Calculated properties

* hexagonal lanthanum oxide, N atom occupying an O lattice site next to a Zr atom occupying a La lattice site, charge +3, at a 4-fold site of O, C1 symmetry: PBEsol at r²SCAN's lattice length of the defect's N-O bond 1.356 Å